B4N2PAs (R3m) (-0.5% uniaxial deformation along [0001]) was studied in DFT-PBEsol, where its density of states within about 0.2 eV of the Fermi level equals 0.043 states/eV per atom, its energy relative to the unstrained cell equals 0.350 meV/atom and its uniaxial stress, positive in tension equals -2.653 GPa.
Within DFT (LDA), HfZrIn (P4/nmm) (-1.2% biaxial strain in the (110) plane) is found to have a density of states within about 0.2 eV of the Fermi level of 0.919 states/eV per atom.
Within hybrid DFT (HSE06), MoAu (Pmmn) (cell parameters taken from TaAu) is found to have a density of states within about 0.2 eV of the Fermi level of 0.572 states/eV per atom.
YGeS (P4/nmm) was studied in optB88-vdW, where its density of states within about 0.2 eV of the Fermi level equals 0.339 states/eV per atom.